Computed values

According to PBEsol ΔSCF on r2SCAN+rVV10 geometries, a surface Hf atom (bonded to 6 O, and to O of the adsorbate; 1.5 Å below the adsorbate-free surface's top heavy atom) beside the adsorbed product of the step O-MoCl4* + H2O → O-MoCl3(OH)* + HCl (earlier: MoCl5 binds at O-H and loses Cl as HCl) on hydroxyl-covered monoclinic HfO₂(1̄11) with OH densities of 2.3 nm⁻² (terminal) and 2.3 nm⁻² (bridging) (surface concentration Γ = 0.76 nm⁻²) (remark: its lab check passed, but had no case like this; the product may have lower forms; less sure for a transition metal in a compound) has a Hf 4f7/2 binding energy shift relative to the substrate peak of 0.28 eV.